DFT results

Calculations on ScYAlN$_{3}$ in P3m1, No. 156 with MACE-MPA-0 (machine-learned potential) yield a mean atomic volume of 11.6 Å3/atom.

Calculations on BaSrTi$_{2}$O$_{6}$ in Fm$\bar{3}$m, No. 225 with DFT (PBE) yield a mean atomic volume of 12.8 Å3/atom.

With DFT (PBEsol), we obtain for SnHf$_{3}$O$_{8}$ in P2, No. 3 a mean atomic volume of 12.0 Å3/atom.

Calculations on MgPb$_{4}$SnSe$_{2}$S$_{4}$ in Pm, No. 6 with PET-OMAD-S (machine-learned potential) yield a mean atomic volume of 24.9 Å3/atom.

Calculations on SrHfRu$_{4}$Si$_{4}$ in C2/m, No. 12 with PET-MAD-S 1.6 (machine-learned potential) yield a mean atomic volume of 16.3 Å3/atom.

With r2SCAN meta-GGA, we obtain for LaThRu6B4 in P6/mmm a mean atomic volume of 13.5 Å3/atom.

With SevenNet-l3i5 (machine-learned potential), we obtain for LiAgBa$_{2}$F$_{6}$ in Fm$\bar{3}$m, No. 225 a mean atomic volume of 15.7 Å3/atom.

Calculations on MoOs in P$\bar{6}$m2, No. 187 with PET-OMAD-S (machine-learned potential) yield a mean atomic volume of 14.6 Å3/atom.